{"formula": "HfN3TiZr", "sg": "Imm2, #44", "case": "(010) surface plane, 6.7 Å thick film", "xc": "DFT-PBEsol", "work function [eV]": 2.49}
{"formula": "Al2AsSb", "sg": "R3m, #160", "case": "(11-20) surface plane, 10.5 Å thick film", "xc": "DFT-r2SCAN", "electron affinity [eV]": 4.49}
{"formula": "AlInP2", "sg": "P3m1, #156", "xc": "WC", "hole mass (harmonic mean over directions) [m_e]": 0.299}
{"formula": "zinc-blende AlAs", "sg": "F-43m", "case": "(110) surface, 8.0 Å film", "xc": "DFT-r2SCAN", "ionization energy [eV]": 5.66, "experiment": "AlAs (F-43m): ionisation energy = 6 eV"}
{"formula": "NiSi2 (nickel disilicide)", "case": "slab model of the (111) surface, slab thickness of about 9 Å", "xc": "DFT-PBEsol", "density of states within about 0.2 eV of the Fermi level [states/eV per atom]": 0.339}
{"formula": "Hf2N3Ti", "sg": "Immm, #71", "xc": "DFT-PBEsol", "formation energy [eV per atom]": -1.95}
{"formula": "Mg4NaSc", "sg": "F-43m, #216", "case": "Ta at the Sc position, 1 of 4 replaced", "xc": "DFT-PBEsol", "lattice constant a [Å]": 8.309, "mean distance from the doped site to its 16 nearest neighbours [Å]": 3.401, "change in volume per atom [%]": -3.194}
{"formula": "hcp zinc", "sg": "P6_3/mmc, #194", "xc": "DFT-PBE", "density of states within about 0.4 eV of the Fermi level [states/eV per atom]": 0.201}
{"formula": "LiNbO3 (lithium niobate)", "case": "slab model of the (0001) surface, thickness ≈ 9 Å, H substituted for the outermost Li", "xc": "HSE06@PBE", "calculated band gap [eV]": 5.28}
{"formula": "Fe (iron)", "case": "slab model of the (001) surface, thickness ≈ 13 Å, Ta substituted for the outermost Fe", "xc": "DFT-PBEsol", "mean distance to the nearest neighbour [Å]": 2.454, "height between the outermost atoms [Å]": 11.77, "distance from a replaced site to the nearest atom of the rest of the film [Å]": 2.592}
{"formula": "LiSbO3 (lithium antimonate)", "sg": "R-3, #148", "case": "(11-20) surface plane, 5.2 Å thick film", "xc": "r2SCAN+D3(BJ)", "surface energy [J/m²]": 1.28}
{"formula": "BrCs2I", "sg": "P4/mmm, #123", "case": "Te at the Br position, 1 of 8 replaced", "xc": "DFT-PBEsol", "lattice constant a [Å]": 5.286, "lattice constant c [Å]": 7.475, "mean distance from the doped site to its 6 nearest neighbours [Å]": 3.864, "change in volume per atom [%]": 1.008}
{"formula": "nickeline (NiAs)", "sg": "P63/mmc", "case": "(10-10) surface, 15.6 Å film", "xc": "DFT (LDA)", "remark": "doubtful: it includes the strain energy of another functional's geometry", "surface energy [J/m²]": 1.12}
{"formula": "SnSiO4", "sg": "P-421m", "case": "(100) surface, 6.8 Å film", "xc": "DFT-PBEsol", "calculated band gap [eV]": 2.00}
{"formula": "AlB5N6", "sg": "R3", "case": "Si substituting for N (site 1 of 4), 1 in 24", "xc": "DFT-PBEsol", "net spin moment of the cell [μB]": 0.999, "largest spin moment on one atom [μB]": 0.230}
{"formula": "L12 Ni3Fe", "sg": "Pm-3m", "case": "(111) surface, 4.1 Å film", "xc": "DFT (LDA)", "density of states within about 0.2 eV of the Fermi level [states/eV per atom]": 1.261, "largest spin moment on one atom [μB]": 2.808}